DFT results

formula	space group	functional	shear modulus G [GPa]	modulus of elasticity [GPa]
BiAsO₄	I4₁/amd, no. 141	r2SCAN	36	98